First-principles data

With ωB97M-V//ωB97X-D3(BJ), we obtain for the gas-phase dissociation Ga(iPr)3 → Ga(iPr)2 + iPr (remark: not checked against measurements) a bond dissociation energy at 0 K of 2.76 eV.

Calculations on an extra Sn atom in amorphous sp²-bonded BN (charge +1, mean over cells) with DD-PBE0 on r2SCAN geometries (remark: not checked against measurements; the glass is a bond-switching model; a lower path may be missing; may be too low, as a lower state was found; charge or spin leaves the guest in some cells) yield an Em for migration 10 Å away from the lowest-energy site of 3.23 eV.